W segregated at the Σ7 (21-30)[0001] symmetric tilt grain boundary in hcp Ru, one solute atom per 0.61 nm² by DFT (r2SCAN) (remark: not checked against measurements; the host has moments that may be an artifact) => surface segregation energy from a substitutional site in bulk Ru, solute left at its as-cleaved site (negative if bound) 0.16 eV